DFT results

crystal & space group & functional & result \\
\hline
Al2 O7 Si2 & #15 & r2SCAN & average on-site IFC (Al) 388 N/m; average on-site IFC (Si) 753 N/m; average on-site IFC (O) 370 N/m \\
9R perovskite BaSiO₃ & - & r2SCAN & average on-site IFC (Ba) 150 N/m; average on-site IFC (Si) 408 N/m; average on-site IFC (O) 233 N/m \\
chalcopyrite CuGaTe₂ & - & r2SCAN+rVV10 & average on-site IFC (Cu) 73 N/m; average on-site IFC (Ga) 126 N/m; average on-site IFC (Te) 136 N/m \\
Gd3 Nb1 O7 & #2 & r2SCAN & average on-site IFC (Gd) 214 N/m; average on-site IFC (Nb) 416 N/m; average on-site IFC (O) 179 N/m \\